Calculated properties

[PET-OMat-S (machine-learned potential)] ScBN₂(001) slab (C2/m, No. 12), 9.8 Å slab: surface energy = 0.46 J/m²